Computed values

Task: estimate the r2SCAN result for CaZn4 [Cmcm, no. 63].
Answer: perceptual lightness L* 88, CIELAB a* 1, yellowness (b*) 3 and metric chroma C*_ab 3